trinickel aluminide (Pm$\bar{3}$m), S at an interstitial site, S absorbed from S$_{2}$ gas into its preferred site, coordinated to 6 Ni by PBEsol on rescaled r2SCAN geometries (remark: not checked against measurements; run without spin, though r2SCAN would give the crystal moments) => solution energy (without zero-point energy) 0.01 eV, solution energy (with zero-point energy from r2SCAN) 0.08 eV
α-cristobalite SiO2(101) with 4.9 single silanols per nm², N atom (in C10H26MoN3O; bonded to H, C and Mo) of the adsorbed product of the step O-Mo(NtBu)2(NMe2)* + H2O → O-Mo(NtBu)(NHtBu)(NMe2)(OH)* (earlier: Mo(NtBu)2(NMe2)2 binds at O-H and loses NMe2 as HNMe2), coverage 0.61 per nm² by r2SCAN on r2SCAN+rVV10 geometries (remark: the product may have lower forms) => Bader charge of N (ground state) -1.21 e, Bader charge of N (with the core hole, counting its charge) -1.18 e, adsorbate's gain of Bader electrons with the core hole (which overstates the charge transfer) 0.14
niobium disilicide (P6$_{2}$22), Li at an interstitial site by optB86b-vdW on r2SCAN geometries (remark: not checked against measurements) => solution energy (against bulk Li) 2.30 eV
low-density amorphous InGaZnO$_{4}$ (4.75 g/cm³), O atom (neighbours Ga at 1.80 Å (which has 4 O), Ga at 1.86 Å (4 O), Ga at 2.27 Å (4 O); 2.59 Å from the defect) at an O vacancy (charge 0; the missing O was bonded to 2 In and 1 Ga; nearest metals Ga at 1.4 Å, In at 2.0 Å, In at 2.0 Å, Ga at 3.1 Å and Zn at 3.1 Å) by LAK ΔSCF on r2SCAN geometries (remark: not checked against measurements; a learned potential made the glass) => core-level O 1s binding-energy shift (relative to its element's mean in the defect-free film) -0.15 eV
m-hafnia, pair made of Hf-site Ta and Hf-site Ba, charge -2, spin 1/2, about C1 symmetry, nucleus: Ba with 7 O at 2.36 to 2.59 Å, part of the defect, 3.35 Å from the atom with the most spin by HSE06 => net spin on the atom (in its Voronoi cell) 0.001 electrons
Cl-terminated Ge(100)-(2×1), one Cl per dimer atom, after substituting F for 1.6 Cl per nm², removal of one surface atom as GeF(g), 1.28 nm^2 surface supercell by r2SCAN+rVV10 (remark: not checked against measurements; an upper bound) => removal energy (at the easiest site found, with any ligands taken from the surface) 4.52 eV
ruthenium monosilicide (Pm$\bar{3}$m), under uniaxial tension along [210], all other stress components relaxed by r2SCAN (remark: past the first instability in r2SCAN) => transverse strain (perpendicular to the load and to [001], at 21.2% tensile strain) -6.6 %, transverse strain (perpendicular to the load and to [001], at 22.5% tensile strain) -6.9 %
silicon solute at the Σ9 (221)[1$\bar{1}$0] coincidence-site-lattice symmetric tilt boundary in bcc tungsten, 0.90 nm² per solute atom by RPBE (remark: only its sign in r2SCAN was checked against measurements) => Rice-Wang change in the work of separation per solute atom (negative if embrittling) (solute left where the cleavage finds it) 0.38 eV
amorphous 2:3:1 indium-gallium-zinc oxide, O atom (bonded to 2 Ga and 1 Zn; 3.87 Å from the defect) at an O vacancy with one H 4.2 Å away (charge -1; as H on metal; the missing O was bonded to 2 In and 2 Ga; the metals nearest to the vacant site are In at 1.6 Å, Zn at 1.8 Å, Ga at 1.9 Å, Ga at 3.1 Å and Ga at 3.6 Å) by r2SCAN (remark: such values missed their lab check; a learned potential made the glass; it may ionize in a larger cell; metals trap two of the electrons, and in HSE06 such forms are almost never as stable as charge +1) => quadrupole coupling C_Q of ¹⁷O 6.24 MHz, field-gradient asymmetry η 0.23
monoclinic ZrO2 (P21/c), F on O's site next to Ga on Zr's site, charge -1, spin 1/2, on the O site with 3 Zr at a mean 2.09 Å, about C1 symmetry, nucleus: F with 2 Zr at 2.09 to 2.21 Å, part of the defect, 2.43 Å from the atom with the most spin by r2SCAN on HSE06 geometries (remark: this charge is never the stable one; in a test radical the isotropic part was over 25% off the all-electron value) => isotropic ¹⁹F hyperfine coupling a 443 MHz, axial ¹⁹F hyperfine coupling b (A∥ = a + 2b) 33.2 MHz
cubic diamond (carbon), pair made of substitutional O and substitutional B, charge 0, spin 1/2, about Cs symmetry, nucleus: C with 4 C at 1.53 to 1.54 Å, 3.71 Å from the atom with the most spin, mean of 2 alike by HSE06 => principal ¹³C hyperfine value (smallest in size) 9.74 MHz, principal ¹³C hyperfine value (middle in size) 9.92 MHz, principal ¹³C hyperfine value (largest in size) 14.0 MHz, core-polarization part of the isotropic ¹³C hyperfine coupling -0.89 MHz
amorphous Al2O3 on β-Ga2O3(-201), O atom (bonded to 1 H at 0.97 Å and 3 Al at 1.97 to 2.02 Å; bonded to the added H; 0.9 Å into the amorphous Al2O3 from the interface) at interstitial H (charge +1; 0.5 Å into the amorphous Al2O3 from the interface) in a stack by PBEsol ΔSCF on HSE06 geometries (remark: atoms' shifts narrowly missed their lab check; one small model of the interface; the glass has partly ordered) => core-level O 1s binding-energy shift (relative to the same atom without the defect) 2.74 eV, initial-state part of the O 1s shift (relative to the same atom without the defect) 2.52 eV, final-state (screening) part of the O 1s shift (relative to the same atom without the defect) 0.22 eV
amorphous 1:2:1 indium-gallium-zinc oxide, Ga atom (bonded to 4 O; 3.50 Å from the defect) at an O vacancy holding one H (charge -1; as H on metal; the missing O was bonded to 1 In, 1 Ga and 1 Zn; nearest metals In at 1.6 Å, Zn at 1.9 Å, Ga at 2.1 Å, Ga at 3.1 Å and Ga at 3.3 Å) by r2SCAN (remark: not checked against measurements; a learned potential made the glass; it may ionize in a larger cell; metals trap two of the electrons, and in HSE06 such forms are almost never as stable as charge +1; includes a lasting rearrangement of the glass; without the cell's charged background, about 0.2 eV higher per unit of positive charge; with the core hole its sign may differ) => initial-state Ga 1s binding-energy shift (relative to its element's mean in the defect-free film) -0.14 eV, initial-state Ga 1s binding-energy shift (relative to the same atom without the defect) -0.06 eV
reaction Ni(tmeda)Cl2* → Ni(tmeda)Cl* + Cl* on Ni/Si-terminated NiSi(111) precovered with 2.6 Si per nm², 1.54 nm² cell, tmeda: tetramethylethylenediamine by r2SCAN+rVV10//rev-vdW-DF2 (remark: the same calculation in rev-vdW-DF2 missed its lab check on clean surfaces' barriers; an adsorbed state may be short-lived; the surface itself rearranges; may be bound too weakly, as this method favours another spin; further bonds break past the saddle) => activation barrier from the adsorbed reactant 0.20 eV
amorphous In-Ga-Zn oxide (In:Ga:Zn = 1:3:6), O atom (bonded to 3 Ga; to 3 Ga and 1 Zn without the defect; 2.34 Å from the defect) at an O vacancy (charge 0; the missing O was bonded to 1 Ga and 3 Zn; nearest metals Zn at 1.5 Å, Ga at 2.2 Å, Zn at 2.4 Å, Zn at 2.6 Å and Ga at 3.1 Å) by r2SCAN (remark: not checked against measurements; a learned potential made the glass; it may ionize in a larger cell; with the core hole its sign may differ) => initial-state O 1s binding-energy shift (relative to its element's mean in the defect-free film) 0.80 eV, initial-state O 1s binding-energy shift (relative to the same atom without the defect) -0.07 eV
α-AlF$_{3}$(01$\bar{1}$2) plus one AlF$_{3}$ unit, reaction Al(acnac)* + 2 F* → AlF2(acnac)(g) (acnac = 4-iminopent-2-en-2-olate) at the added Al atom (originally bonded to 5 F), 1.92 nm^2 surface supercell by HSE06-D3(BJ)//r2SCAN+rVV10 (remark: not checked against measurements; a state may be metastable) => desorption energy of the etch product 2.65 eV
the reaction Si3H8* → SiH3SiHSiH3* + H* on Si-terminated TaSi2(10-12) precovered with 7.9 CH3 per nm², 1.53 nm² cell by harmonic transition-state theory on RPBE//rev-vdW-DF2 (remark: the surface itself rearranges; the layer rearranges into a higher form than its reference, and a lower one may exist; an adsorbed state may be short-lived; the layer has a lower arrangement that the search missed; the saddle has no imaginary mode on a rigid slab; counts from the reactant's rearranged layer; the top may be too high, as its layer is in a higher form than the reactant's; the saddle is mainly another motion than the bond's breaking; further bonds break past the saddle) => log10 of the backward rate constant in s⁻¹ (300 °C, per site at unit coverages) -6.7
amorphous 2:1:1 indium-gallium-zinc oxide, O atom (bonded to 4 In; 3.65 Å from the defect) at interstitial H (charge +1; as a hydroxyl; nearest metals Zn at 2.6 Å, In at 2.7 Å, In at 3.0 Å, In at 3.0 Å and In at 3.0 Å) by LAK on r2SCAN geometries (remark: such values missed their lab check; a learned potential made the glass; includes a lasting rearrangement of the glass) => quadrupole coupling C_Q of ¹⁷O -2.47 MHz
α-Al2O3 (R-3c), C on O's site next to Ge on Al's site, charge +1, spin 1, about C1 symmetry, nucleus: Ge with 1 C at 1.86 Å and 5 O at 1.86 to 2.03 Å, part of the defect, 1.86 Å from the atom with the most spin by HSE06 (remark: the isotropic part lacks core polarization) => principal ⁷³Ge hyperfine value (smallest in size) 20.6 MHz, principal ⁷³Ge hyperfine value (middle in size) 21.0 MHz, principal ⁷³Ge hyperfine value (largest in size) 22.2 MHz
reaction Si$_{3}$H$_{8}$* → SiH$_{3}$SiHSiH$_{3}$* + H* on Si-terminated IrSi(011) (axes b < a < c) precovered with 5.1 F per nm², cell cross-section 1.57 nm^2 by r2SCAN+rVV10//rev-vdW-DF2 (remark: the same calculation in rev-vdW-DF2 missed its lab check on clean surfaces' barriers; any barrier to entering the layer is left out; the saddle is mainly another motion than the bond's breaking) => energy of the transition state relative to the gas-phase reactant -0.98 eV
surface reaction SiF_ads + H_ads → HF_ads + Si_ads on Pt(111) by harmonic transition-state theory on rev-vdW-DF2 (remark: this method missed its lab check on barriers) => log10 of the forward rate constant in s⁻¹ (200 °C, per site at unit coverages) -9.0, log10 of the forward rate constant in s⁻¹ (300 °C, per site at unit coverages) -5.2, log10 of the forward rate constant in s⁻¹ (400 °C, per site at unit coverages) -2.4, log10 of the backward rate constant in s⁻¹ (300 °C, per site at unit coverages) 10.2
bilayer of GaSe-type GaInTe2 (Te-In-Ga-Te from the bottom) on GaSe-type GaInTe2 (Te-Ga-In-Te from the bottom) in AbbA BccB stacking, stacking notation starts at the bottom, capitals mark anions by rev-vdW-DF2 with spin-orbit coupling (remark: not checked against measurements) => valence band maximum relative to the vacuum above (at 0.16 of the way from Γ to K) -5.045 eV, share of the valence band maximum on layer 1 from the bottom 48 %, share of the valence band maximum on layer 2 from the bottom 52 %, conduction band minimum relative to the vacuum above (at Γ) -4.339 eV, share of the conduction band minimum on layer 1 from the bottom 51 %, share of the conduction band minimum on layer 2 from the bottom 49 %
amorphous 1:4:1 indium-gallium-zinc oxide, Ga atom (bonded to 4 O; 2.63 Å from the defect) at interstitial H (charge -1; as H on metal; nearest metals Ga at 1.7 Å, Zn at 1.9 Å, Ga at 2.5 Å, Ga at 2.6 Å and Ga at 3.2 Å) by LAK on r2SCAN geometries (remark: such values missed their lab check; a learned potential made the glass; usually not the lowest form at this charge) => quadrupole coupling C_Q of ⁷¹Ga 13.2 MHz
hafnium adatom on titanium (0001) by transition-state theory on RPBE with PBEsol's prefactor (remark: the same calculation in r2SCAN+rVV10 missed its lab check on barriers; only a scale, as the barrier is under 3 kT) => rate per path of hopping in the easiest direction (25 °C) 4e+11 s⁻¹, rate per path of hopping in the easiest direction (100 °C) 5e+11 s⁻¹, rate per path of hopping in the easiest direction (250 °C) 6.4e+11 s⁻¹, rate per path of hopping in the easiest direction (400 °C) 7.4e+11 s⁻¹